Simulation summary

rev-vdW-DF2 run on cyclo-C(CH₂CH₃)CH₂CH₂CHCH_ads at the Ru(101̄1) surface finished: net QTAIM charge on the adsorbate = -0.40 e, adsorption-induced work function shift Δφ for a surface area of 0.93 nm² per adsorbate = -1.16 eV, highest unscaled harmonic adsorbate frequency ω_max = 3010 cm-1
rev-vdW-DF2 run on CCCHO(ads) on Mo(321) finished: net QTAIM charge on the adsorbate = -2.06 e, adsorption-induced work function shift Δφ for a surface area of 1.11 nm² per adsorbate = 0.05 eV, highest unscaled harmonic adsorbate frequency ω_max = 3056 cm-1